Computed values

Crystal; Symmetry; System; Method; Remark; Result
ScAl; Pm-3m; F trapped at a vacancy of Al; r2SCAN; not checked against measurements; "log₁₀ cv for 50% F trapping at 100 °C (cv in vacancies per host atom) -18.7; log₁₀ cv for 50% F trapping at 400 °C (cv in vacancies per host atom) -10.5; log₁₀ cv for 50% F trapping at 800 °C (cv in vacancies per host atom) -6.7"
C11b-WSi2 (103)[010] STGB with interstitial O; -; optimal segregation site, A = 1.00 nm² per solute atom; r2SCAN; -; "nearest Si neighbour distance from the O solute 1.67 angstrom; nearest W neighbour distance from the O solute 2.05 angstrom; QTAIM charge of the O solute -1.75 e; V_Voronoi of the O solute 9.3 Å³"
gaseous ReI4; -; name: rhenium tetraiodide; binary-encounter-Bethe (BEB) theory on Hartree-Fock orbitals with an ωB97M-V threshold; "not checked against measurements; its ionization threshold is unsure; Hartree-Fock's electronic state may differ from DFT's"; "electron collisional ionisation rate coefficient in a Maxwellian plasma with kT_e = 2 eV 1.2e-15 m³/s; electron collisional ionisation rate coefficient in a Maxwellian plasma with kT_e = 3 eV 8.5e-15 m³/s; electron collisional ionisation rate coefficient in a Maxwellian plasma with kT_e = 5 eV 4.8e-14 m³/s; electron collisional ionisation rate coefficient in a Maxwellian plasma with kT_e = 10 eV 2.1e-13 m³/s"
fluorinated α-Al2O3(0001), with 15.3 F per nm²; -; reaction Al(OCH3)* + F* + CH3OH(g) → Al(OCH3)2* + HF(g) at a top Al atom (originally bonded to 3 O and 3 F), 1.37 nm² cell; rev-vdW-DF2//r²SCAN+rVV10; "not checked against measurements; a state may be metastable"; reaction energy of ligand uptake 0.28 eV
Mo(110) with 3.6 F per nm² on its terrace; -; etch step *MoOF3 + *F → MoOF4(g) (the Mo is an adatom, and takes F from the terrace), 1.12 nm² cell; r²SCAN+rVV10; "other bonds change too; the saddle may be that of another motion"; zero-point vibrational energy correction to the activation barrier 0.02 eV
ZnInGaO4; R3m, No. 160; iron on the gallium site, 1 × 10²⁰ neutral defects per cm³, each with 5 unpaired electrons, ordered configuration, averaged over crystal directions; r²SCAN + T-matrix and Boltzmann transport; "this method missed its lab check; leaves out scattering by the defect's spin or reorientation; the real, disordered material conducts heat much less well"; "phonon thermal conductivity at 300 K with mean free paths limited to 20 nm by boundary scattering 5.73 W m⁻¹ K⁻¹; phonon thermal conductivity at 300 K with mean free paths limited to 100 nm by boundary scattering 10.4 W m⁻¹ K⁻¹; phonon thermal conductivity at 300 K with mean free paths limited to 1000 nm by boundary scattering 17.6 W m⁻¹ K⁻¹"
pristine W(110); -; "tricarbonyl(trimethylenemethane)ruthenium adsorbed on a full inhibitor layer of butylphosphonic acid (bound by BuPO3H2 → PC4H10O3* + ½ H2; 5.4 per nm²), less one molecule per cell,, 1.48 nm² supercell, gas pressure 10 Pa"; transition-state theory on rev-vdW-DF2//r²SCAN+rVV10; "not checked against measurements; the reference layer relaxed to a lower form; with estimated vibrations"; log10 of the equilibrium fractional coverage by the intact molecule at 250 °C, ignoring reactions -11.1
H-covered Si(110) surface, apart from the reacting sites; -; "reaction Si2H6(g) → Si2H5* + H* (dissociative adsorption; Si2H5 goes to the Ge atom and H to the Si atom) at two bonded surface atoms (bare Si and bare Ge), 1.25 nm² simulation cell"; transition-state theory on rev-vdW-DF2//r²SCAN+rVV10; r2SCAN+rVV10 missed its lab check on barriers; "log10(rate/s⁻¹) per free site from the gas at 1 Torr, 400 °C 1.0; log10(rate/s⁻¹) per free site from the gas at 1 Torr, 600 °C 1.2; log10(rate/s⁻¹) per free site from the gas at 1 Torr, 800 °C 1.3; log10(rate/s⁻¹) per free site from the gas at 1 Torr, 1000 °C 1.5; log10 of the rate constant in s⁻¹ from the adsorbed state at 400 °C 9.0; log10 of the rate constant in s⁻¹ from the adsorbed state at 600 °C 9.7"
two-atom system of uncharged Na and Hg in free space; -; lowest unrestricted SCF solution located; scalar-relativistic r²SCAN; -; "net unpaired electron count at an internuclear distance of 1.2 Å 1; net unpaired electron count at an internuclear distance of 1.3 Å 1; net unpaired electron count at an internuclear distance of 1.4 Å 1; net unpaired electron count at an internuclear distance of 1.5 Å 1; net unpaired electron count at an internuclear distance of 1.6 Å 1; net unpaired electron count at an internuclear distance of 1.8 Å 1"
gas-phase ion-pair formation e⁻ + ZrCl3(OtBu) → ZrCl2(OtBu)⁺ + Cl⁻ + e⁻; -; -; B2GP-PLYP-D3(BJ)//ωB97X-D3(BJ); not checked against measurements; reaction threshold energy from thermochemistry at 0 K 8.44 eV
clean (010) face of orthorhombic NiSi (Pnma, shortest axis b); -; "surface Si atom (bonded to 4 Ni and Si, and to Cl of the adsorbate; level with the adsorbate-free surface's top heavy atom; one of 2 alike) beside reacted Si2Cl6 (split into Cl4Si2 (on Ni and Si) and 2 × Cl (on Si)), adsorbate coverage of 0.89 per nm²"; r²SCAN ΔSCF on r²SCAN+rVV10 geometries; "its lab check passed, but had no case like this; the thin slab distorts; the surface is metastable, as it has a lower form; other products may be lower"; "Si 2p3/2 core-level binding energy (CLBE, Fermi-level reference, aligned to one measured peak) 99.80 eV; EB(Si 2p3/2) − EB(substrate Si 2p3/2) 0.23 eV; initial-state term of ΔEB(Si 2p3/2) relative to the substrate line 0.27 eV; final-state component of the Si 2p3/2 CLS (referenced to the substrate line) -0.04 eV"
reaction BC* → B* + C* on Si-terminated IrSi(011) (axes b < a < c); -; -; harmonic transition-state theory on r²SCAN+rVV10//rev-vdW-DF2; the same calculation in rev-vdW-DF2 missed its lab check on barriers; log10 kb (s⁻¹ per site, unit coverages) at 300 °C 7.5